Simulation summary

Calculations on TaCl5 + CH3C(O)OH → Ta(CH3C(O)O)Cl4 + HCl (protonolysis, gas phase) with ωB97M-V//ωB97X-D3(BJ) (remark: this method missed its lab check on activation energies; part of the path wasn't followed, so the barrier may be higher) yield a 298 K activation enthalpy for the singlet channel measured from the separated-reactant asymptote of -12.6 kJ/mol.

Calculations on the gas-phase silylation reaction SnCl2 + SiH2Cl2 → Sn(SiHCl2)Cl + HCl with ωB97M-V//ωB97X-D3(BJ) (remark: not checked against measurements) yield a 298 K activation enthalpy for the singlet channel measured from the separated-reactant asymptote of 142.7 kJ/mol.

Calculations on the homogeneous gas-phase protolytic reaction between W(NH2)3F3 and NH3 producing W(NH2)4F2 and HF with ωB97M-V//ωB97X-D3(BJ) (remark: this method missed its lab check on activation energies; the saddle lies below the separated products) yield a 298 K activation enthalpy for the singlet channel measured from the separated-reactant asymptote of 81.5 kJ/mol.

Calculations on Zn(C2H5)2 + NH2 → Zn(CH3CH)(C2H5) + NH3 (abstraction, gas phase) with PW6B95-D3(BJ)//ωB97X-D3(BJ) (remark: the same calculation in ωB97M-V missed its lab check on activation energies) yield an enthalpy barrier at 298 K with respect to the free reactants on the doublet potential energy surface of 10.8 kJ/mol.